## full-Heusler LiIrGa₂
r2SCAN meta-GGA results
interband ε2 (3 eV): 10
interband ε2 (5 eV): 5.9

## Hf₃Nb₂B₆ (Cmmm)
r2SCAN meta-GGA results
interband ε2 (0.5 eV): 43
interband ε2 (0.75 eV): 31
interband ε2 (1 eV): 18
interband ε2 (1.25 eV): 16
interband ε2 (1.5 eV): 17
interband ε2 (2 eV): 20